Simulation summary

## Sr7Au3 [P63mc]
PBE results
density: 5.15 g/cm³
energy above competing phases: -5 meV/atom
cohesive energy: 2.58 eV/atom
states at Fermi level: 0.72 per eV per atom

## RbTl2WO3F3 [R3]
r2SCAN+rVV10 results
density: 7.22 g/cm³
cohesive energy: 4.84 eV/atom

## BaGd2PtO5 [#127]
PBE results
density: 9.13 g/cm³
energy above competing phases: 19 meV/atom
cohesive energy: 6.01 eV/atom

## Sr4HfN4 [#63], without spin polarization
PBE results
density: 5.41 g/cm³
cohesive energy: 4.53 eV/atom

## Cs2Pd [#62]
PBE results
density: 4.44 g/cm³
energy above competing phases: 60 meV/atom
cohesive energy: 1.65 eV/atom

## Sr2Sb [#129]
r2SCAN results
density: 4.40 g/cm³
energy above competing phases: 65 meV/atom
cohesive energy: 3.06 eV/atom

## ScMnGe [#189]
PBE results
density: 5.81 g/cm³
cohesive energy: 4.47 eV/atom
states at Fermi level: 0.54 per eV per atom

## elpasolite cesium sodium yttrium fluoride [#225]
r2SCAN results
density: 4.44 g/cm³
energy above competing phases: -29 meV/atom
cohesive energy: 4.79 eV/atom

## CsZn2F5 [#43]
PBE results
density: 4.03 g/cm³
energy above competing phases: 25 meV/atom
cohesive energy: 3.50 eV/atom

## Li2CoSiO4 [Pm]
r2SCAN+U results
density: 3.33 g/cm³

## MnVO3 [#9]
r2SCAN results
density: 5.07 g/cm³
energy above competing phases: 37 meV/atom
cohesive energy: 5.64 eV/atom

## Ag2IrO2(AsO4) [#12]
r2SCAN results
density: 7.21 g/cm³
energy above competing phases: 90 meV/atom
cohesive energy: 4.03 eV/atom

## MgCr3HfN5 [#11]
r2SCAN results
density: 7.35 g/cm³
energy above competing phases: 9 meV/atom
cohesive energy: 5.43 eV/atom

## BaFe4P12 [#204]
r2SCAN results
density: 4.96 g/cm³
energy above competing phases: 82 meV/atom
cohesive energy: 4.04 eV/atom
states at Fermi level: 0.35 per eV per atom

## LaRhSb [#62]
r2SCAN+rVV10 results
density: 8.68 g/cm³
energy above competing phases: -21 meV/atom
cohesive energy: 5.39 eV/atom
states at Fermi level: 0.74 per eV per atom

## PdF4 (palladium tetrafluoride) [#64]
r2SCAN+rVV10 results
density: 5.21 g/cm³
cohesive energy: 2.91 eV/atom
states at Fermi level: 0.381 per eV per atom

## LuSb2O4Br [#123]
r2SCAN results
density: 7.29 g/cm³
energy above competing phases: -19 meV/atom
cohesive energy: 4.89 eV/atom

## Zn2AlCr3Se8 [#166]
r2SCAN results
density: 5.35 g/cm³
energy above competing phases: 6 meV/atom
cohesive energy: 3.55 eV/atom

## ThCo2Si2 [#139]
PBE results
density: 8.57 g/cm³
cohesive energy: 5.89 eV/atom
states at Fermi level: 0.62 per eV per atom

## Mn2CuZn [#225]
r2SCAN results
density: 7.29 g/cm³
cohesive energy: 3.03 eV/atom
states at Fermi level: 0.51 per eV per atom

## Eu(OH)Cl [#186]
PBE results
density: 4.57 g/cm³
energy above competing phases: 17 meV/atom
cohesive energy: 4.26 eV/atom

## SiC (silicon carbide) [#55]
PBE results
density: 3.11 g/cm³
energy above competing phases: 54 meV/atom
cohesive energy: 6.36 eV/atom
lab value: SiC (mixed 4H and 6H, P63mc): density 3.21 g/cm³ (ceramic, sintered with 1.5 wt% C added, about 0.6 wt% O in powder); SiC (β, F-43m): cohesive energy 1227 kJ/mol (0 K, from formation enthalpies)

## YbZn2As2 [P-3m1]
r2SCAN results
density: 7.39 g/cm³
energy above competing phases: -63 meV/atom
cohesive energy: 2.94 eV/atom
states at Fermi level: 0.14 per eV per atom

## Cr2VO3(OH)3 [Pmn21]
r2SCAN+U+rVV10 results
density: 4.44 g/cm³
energy above competing phases: 3 meV/atom